DFT results

With LDA, we obtain for a (100)-oriented surface of tetragonal Ga4AlP2As3 (space group I-4m2) (3.9 Å film) an electron affinity of 3.87 eV.